Simulation summary

formula & symmetry & method & shear modulus [GPa] & Young's modulus of elasticity [GPa] \\
\hline
Na2GeSe3 & Cmc21 & r2SCAN+rVV10 & 7 & 20 \\
Bi7Pt6Gd7 & R3 & DFT (r2SCAN) & 41 & 107 \\